Computed values

| formula | case | method | remark | energy change on desorption of the etch product [eV] |
|---|---|---|---|---|
| glassy GaF3 | reaction Ga(acac)3* → Ga vacancy + Ga(acac)3(g) at a top Ga atom (originally bonded to 5 F), cell area 1.39 nm² | ωB97M-V//r2SCAN+rVV10 | not checked against measurements; a state may be metastable; crowded by its periodic images; one site of one small amorphous model | 3.01 |